| Formula | Space group | System | Method | Result |
|---|---|---|---|---|
| Sr2Zn4Ga3Ge | C222, No. 21 | neutral zinc vacancy (site 2 of 3), 30-atom supercell | r2SCAN | density of states within about 0.4 eV of the Fermi level 0.372 states/eV per atom |
| MnFeNiGa | F-43m, No. 216 | cadmium replacing gallium, substitution level 1/8 | PBEsol | density of states within about 0.4 eV of the Fermi level 0.781 states/eV per atom; spin polarisation near the Fermi level 53.18 %; net spin moment of the cell 31.25 μB; largest spin moment on one atom 2.812 μB |
| Pb2SiGe7 | Imm2, No. 44 | - | PBEsol | density of states within about 0.4 eV of the Fermi level 0.122 states/eV per atom; energy of mixing from PbSi4 and PbGe4 in the Imm2 structure 0.334 meV/atom |
| CaZn2AlSi | I-4m2 | neutral Zn-on-Si antisite, 25-atom cell | MS-B86bl | density of states within about 0.4 eV of the Fermi level 0.256 states/eV per atom |